Calculated properties

Meep, on r2SCAN+rVV10 with the gap of HSE06 run on orthorhombic PdBa2O3 (Immm, no. 71) finished: polarization extinction ratio (PER) of the wire grid at 193 nm = 36.9 dB, transmittance of the wire-grid polariser at a wavelength of 193 nm = 29 %
Meep, on r2SCAN with the gap of HSE06 run on K8Ba4Y4Se11SI3Br (P21/m), gap: HSE06, wavelength: 193, period: 100, width: 28, height: 150 finished: polarization extinction ratio (PER) of the wire grid at 193 nm = 46.8 dB, transmittance of the wire-grid polariser at a wavelength of 193 nm = 33 %
Meep, on r2SCAN+U with the gap of HSE06 run on orthorhombic WV4Ta2Ti3O20 (Cmmm, no. 65) finished: polarization extinction ratio (PER) of the wire grid at 193 nm = 46.2 dB, transmittance of the wire-grid polariser at a wavelength of 193 nm = 27 %
Meep, on r2SCAN with the gap of HSE06 run on monoclinic Ca2Sr3Ge2N6 (C2/c, no. 15) finished: polarization extinction ratio (PER) of the wire grid at 193 nm = 38.1 dB, transmittance of the wire-grid polariser at a wavelength of 193 nm = 27 %
Meep, on r2SCAN with the gap of HSE06 run on rhombohedral Zn4Ca2SrON4 (R3m, no. 160) finished: polarization extinction ratio (PER) of the wire grid at 193 nm = 40.9 dB, transmittance of the wire-grid polariser at a wavelength of 193 nm = 26 %
Meep, on r2SCAN with the gap of HSE06 run on trigonal BiGeSbO6 (P312, no. 149), gap: HSE06, wavelength: 193, period: 100, width: 30, height: 150 finished: polarization extinction ratio (PER) of the wire grid at 193 nm = 34.8 dB, transmittance of the wire-grid polariser at a wavelength of 193 nm = 26 %
Meep, on r2SCAN with the gap of HSE06 run on monoclinic Bi2SrO4 (C2/m, no. 12), gap: HSE06, wavelength: 193, period: 100, width: 30, height: 150 finished: polarization extinction ratio (PER) of the wire grid at 193 nm = 35.0 dB, transmittance of the wire-grid polariser at a wavelength of 193 nm = 30 %
Meep, on r2SCAN with the gap of G0W0@r2SCAN run on Ca3Pd2O6 (C2/c), gap: G0W0, wavelength: 193, period: 100, width: 30, height: 150 finished: polarization extinction ratio (PER) of the wire grid at 193 nm = 38.6 dB, transmittance of the wire-grid polariser at a wavelength of 193 nm = 28 %